Compound; Case; Method; Remark; Cation layer 1–2 spacing (surface layer = 1, avg. of both sides) [Å]; Cation layer 2–3 spacing (surface layer = 1, avg. of both sides) [Å]; Cation layer 3–4 spacing (surface layer = 1, avg. of both sides) [Å]; Cation layer 4–5 spacing (surface layer = 1, avg. of both sides) [Å]
m-HfO2 (-111) slab in vacuum (P21/c, 8 cation layers); adsorbate-free; r2SCAN+rVV10; not checked against measurements; 3.150; 3.138; 3.137; 3.136